Calculated properties

Compound; System; Functional; Remark; Infrared intensity per cell for polarization perpendicular to the surface [km/mol]
α-cristobalite SiO2(101) with a single-silanol density of 4.9 nm⁻²; "band of the antisymmetric Ir-C stretch of CH bonded to two C and Ir (mixed with the rock of CH2 bonded to two C; the lower in wavenumber of 2 such; one mode per cell) at the reacting site after the step O-H* + Ir(EtCp)(cod) → O-Ir(cod)* + EtCpH (cod = 1,5-cyclooctadiene), in-plane cell area of 1.6 nm²"; r2SCAN+rVV10; "not checked against measurements; the product may have lower forms"; 0.3